First-principles data

## Sr-Ca-Ni-Ga compound SrCaNiGa (#160)
r2SCAN+rVV10 results
average volume per atom: 29.0 Å³/atom

## Hf-Ir-Cu compound HfIrCu (#63), biaxially strained by +1.6% in the (010) plane
AM05 results
average volume per atom: 15.9 Å³/atom